First-principles data

Formula	Symmetry	Case	Theory	Remark	Result	measured
cubic Au	Fm-3m, cubic	(111) ISF	r2SCAN	-	fault energy per unit area 30.8 mJ/m²; unrelaxed fault energy 35.5 mJ/m²	-
F-doped SnO2 (P42/mnm, 2.08% of O sites substituted, 1.1×10²¹ cm⁻³)	-	regularly spaced neutral dopants, constrained to the pristine r2SCAN cell, no SO coupling	TASK on r2SCAN geometries	not checked against measurements	Fermi velocity relative to that of the undoped band, corrected for supercell zone folding 0.99; Bloch spectral weight of the unfolded band at the Fermi level EF 98 %; F-projected weight of the band at EF 0.8 %; projected weight of the undoped band on the atom to be replaced, at the Fermi surface 0.9 %	-
the Rh2Si-terminated MnP-type RhSi(101) / 7.7 O atoms per nm² / Rh2Si-terminated MnP-type RhSi(101) junction	-	listed from the bottom up, close-packed rows parallel, the two leads twinned	r2SCAN + Landauer transport	this method missed its lab check on sharp joins of pure metals; an idealized interface; may not be converged; sensitive to the cell, as the crystal has few channels; a lower structure may exist	areal resistance 13.8 fΩ m²; average electron reflection coefficient 71.4 %; specific Landauer conductance (per unit area) 0.05192 ×10¹⁵ S/m²	-
pristine Ru(0001)	-	ordered monolayer of the phosphonic acid C8H19O3P (R-PO(OH)2 → RPO3H* + ½ H2, R = octyl), 3.97 molecules/nm², 1 per cell	optB88-vdW on rev-vdW-DF2 geometries	this kind of calculation missed its lab check; such changes were mostly too negative; noisy by about 0.05 eV	work-function modification Δϕ due to the coating -2.48 eV	-
AlN(10-10), with one F on each top Al and one H on each top N	-	surface N atom (bonded to H and 3 Al; 1.6 Å below the surface's top heavy atom; one of 6 alike)	r2SCAN ΔSCF on r2SCAN+rVV10 geometries	its lab check passed, but had no case like this	N 1s binding energy (referenced to the vacuum level, calibrated to one measured line) 404.62 eV; N 1s binding energy shift relative to the substrate peak 1.18 eV; initial-state contribution to the substrate-referenced nitrogen 1s binding-energy shift 0.43 eV; N 1s core-level shift from the substrate line (final-state part only) 0.75 eV	-
gallium zinc oxide (amorphous, 2 Ga per 1 Zn)	-	O atom (bonded to 2 Ga and 1 Zn; 3.09 Å from the defect) at an O vacancy holding one H (charge +1; as H on metal; the missing O was bonded to 2 Ga and 2 Zn; nearest metals Ga at 1.8 Å, Zn at 2.1 Å, Ga at 2.4 Å, Zn at 2.6 Å and Ga at 3.4 Å)	r2SCAN	such values missed their lab check; a learned potential made the glass	oxygen-17 quadrupolar coupling C_Q 5.35 MHz; electric-field-gradient (EFG) asymmetry η 0.13	-
orthorhombic antipolar Hf0.5Zr0.5O2 (space group No. 61, Pbca) containing lanthanum on 6.25% of its cation sites and charge-balancing oxygen vacancies on 1.56% of its O sites	-	coherent with the (111) plane of the polar phase at +2% biaxial strain, in its own most stable orientation, one SQS supercell (Hf15Zr15La2O63)	r2SCAN+rVV10	-	effective coordination number around La 6.7; average length of bonds to La 2.418 Å; effective coordination number around Hf 6.7; average length of bonds to Hf 2.145 Å; effective coordination number around Zr 6.6; average length of bonds to Zr 2.156 Å	-
non-crystalline InGaZnO4	-	O atom (bonded to 2 In and 2 Zn; 3.69 Å from the defect) at an O vacancy (charge 0; the missing O was bonded to 3 In and 1 Zn; nearest metals Zn at 1.6 Å, In at 2.0 Å, In at 2.3 Å, In at 2.5 Å and Zn at 3.0 Å)	r2SCAN	such values missed their lab check; a learned potential made the glass	oxygen-17 quadrupolar coupling C_Q -3.09 MHz; electric-field-gradient (EFG) asymmetry η 0.61	-
isolated slab with 8 metal-atom layers built from bulk P42/nmc ZrO2 in the (112) orientation	-	Miller indices referred to a 3.6 × 3.6 × 5.2 Å cell, NH substituted for O, 3 per 37 Å² surface cell on each side	r2SCAN+rVV10	not checked against measurements	average bond length in cation layer 1 from the surface (averaged over both surfaces) 2.147 Å; average bond length in cation layer 2 from the surface (averaged over both surfaces) 2.148 Å; average bond length in cation layer 3 from the surface (averaged over both surfaces) 2.176 Å; average bond length in cation layer 4 from the surface (averaged over both surfaces) 2.150 Å	-
dissociative electron attachment to gas-phase MoSCl4 yielding MoCl4⁻ + S	-	-	r2SCAN-D4//ωB97X-D3(BJ)	not checked against measurements	thermodynamic energy threshold E_thr at 0 K 0.58 eV	-
amorphous SiO2 with 4.1×10¹⁴ OH/cm²	-	reaction Ru(tmm)(CO)3 → Ru(tmm)(CO)2* + CO (Ru(tmm)(CO)3 = tricarbonyl(trimethylenemethane)ruthenium) at a full inhibitor layer of CF3COOH (bound by CF3COOH + OH* → C2O2F3* + H2O; 3.4 per nm²), 1.45 nm² supercell, gas pressure 10 Pa	transition-state theory on HSE06-D3(BJ)//r2SCAN+rVV10	not checked against measurements; an unconfirmed saddle; one patch of a glass that a learned potential made; the slab has a lower form; with estimated vibrations	log10[k(250 °C)/s⁻¹] for the adsorbed precursor state reacting -9.9	-
Si(100)-(2×1):H,OH with one of each on every dimer and all OH along the same edge of the row	-	S atom (in F4S, which has no bond to the surface; bonded to 4 F) of reacted SF6 (split into F4S (with no bond to the surface) and 2 × F (on Si)), adsorbate coverage of 0.85 per nm²	PBEsol ΔSCF on r2SCAN+rVV10 geometries	its lab check passed, but had no case like this; other products may be lower; less sure, as electrons probably drifted into a level that the hole pulls down; a charge-transfer final state, so the main line may lie higher	S 2p3/2 XPS binding energy referred to the vacuum level of the surface before adsorption and calibrated to a single measured peak 173.32 eV	-
monoclinic HfO2	-	N_{O}, O sublattice position coordinated by 3 Hf atoms, mean separation 2.08 Å, total spin magnetization 1 μB (charge state +2), 0 μB (charge state +1), metastable state of the +1 defect	HISS	it has rearranged away from the named sites; one charge is never the lowest (negative U)	mass-weighted displacement ΔQ between charge states +2 and +1 4.59 amu^½ Å; largest atomic displacement between the +2 and +1 charge states 0.41 Å	-
hexagonal ZrCl3	P63/mcm, hexagonal	-	r2SCAN+rVV10//rev-vdW-DF2	not checked against measurements; has imaginary modes; open d shells are described poorly without a U	E_f -2.11 eV/atom	ZrCl3 (ZrI3 type): formation enthalpy -710 kJ/mol
amorphous 1:3:2 indium-gallium-zinc oxide	-	Zn atom (bonded to 4 O at 1.85 to 2.05 Å), pristine, quenched model 1	r2SCAN	such values missed their lab check; a learned potential made the glass	⁶⁷Zn quadrupole coupling constant (C_Q) -27.7 MHz; electric-field-gradient (EFG) asymmetry η 0.37	-
pair of neutral P and Cd atoms in vacuum	-	lowest-energy electronic state found	scalar-relativistic r2SCAN	-	HOMO energy at 0.6 Å -2.11 eV; HOMO energy at 0.7 Å -4.88 eV; HOMO energy at 0.8 Å -6.96 eV; HOMO energy at 0.9 Å -6.36 eV; HOMO energy at 1 Å -6.30 eV; HOMO energy at 1.1 Å -6.02 eV	-
otherwise bare Ge(001)-(2×1) strained −1.5% in plane	-	reaction Cl* + H* → HCl(g) (recombinative desorption) at neighbouring atoms of two dimers in one row (Ge-Cl and Ge-H), surface supercell of 2.48 nm²	rev-vdW-DF2//r2SCAN+rVV10	not checked against measurements	reaction energy to the separated products 1.42 eV; pre-desorption reaction energy (to adsorbed products) 1.08 eV; desorption energy of the volatile product 0.34 eV	-
an isolated pair of neutral Zr and Mo atoms	-	lowest electronic state found, relative to the separate atoms	scalar-relativistic CCSD(T)	not checked against measurements; less sure, as one determinant describes the pair poorly	interaction energy at a separation of 1.8 Å -1.145 eV	-
MoCl2 adsorbed on Mo(321)	-	-	r2SCAN+rVV10//rev-vdW-DF2	the same calculation in rev-vdW-DF2 missed its lab check; some starts fell apart, so it may be short-lived	formation energy relative to Mo(s), HCl(g) and H2(g) -4.19 eV	-
N(CH3)2 on CsCl-type RuSi(110) with mixed Ru/Si termination	-	A = 0.97 nm²	rev-vdW-DF2	the surface itself rearranges	eΦ at an adsorbate coverage of 6.2 per nm² 3.46 eV; average net Bader charge on each adsorbate at 6.2 nm^-2 -0.70 e	-
zinc-blende GaAs	-	V_{As}, spin-polarized, total moment 0 μB at charge state +3 and 1 μB at charge state +2	DD-r2SCAN	one charge is never the lowest (negative U); other motions may carry the capture; such barriers missed their lab check, and real ones can be far lower	Marcus electron-capture barrier, q = +3 0.40 eV	-
gaseous Hf(vinyl)Cl3	-	name: trichloro(vinyl)hafnium	ωB97M-V//ωB97X-D3(BJ)	not checked against measurements	IE_v 10.50 eV; AIE 9.44 eV; EA_v 0.59 eV; adiabatic electron affinity EA_ad 0.93 eV; anion vertical detachment energy 1.78 eV	-
gaseous Si(CH3)3(OC(CH3)(CHC(CH3)(O)))	-	10 Pa in 100 Pa of N2	unimolecular rate theory on r2SCAN-D4//PBE0-D3(BJ)	the same calculation in ωB97M-V missed its lab check on main-group rates; faster routes may be missing	lg(k_upper / s⁻¹) at 100 °C, one-step unimolecular decomposition, sum over channels -26.3; lg(k_upper / s⁻¹) at 200 °C, one-step unimolecular decomposition, sum over channels -16.7; lg(k_upper / s⁻¹) at 300 °C, one-step unimolecular decomposition, sum over channels -10.4; lg(k_upper / s⁻¹) at 400 °C, one-step unimolecular decomposition, sum over channels -6.0; temperature for an upper-limit total one-step unimolecular decomposition rate of 0.01 s⁻¹ 525 °C	-
tetragonal MoSi2	I4/mmm, tetragonal	antisite mixing between the sublattices, S_LRO = 0.90, versus 1 for the ordered crystal and 0 for random site occupancy	PBEsol	-	typical spacing from one molybdenum atom to the closest other molybdenum atom 3.15 Å; typical nearest-neighbor distance from Mo to Si 2.57 Å; typical spacing from one silicon atom to the closest other silicon atom 2.58 Å	-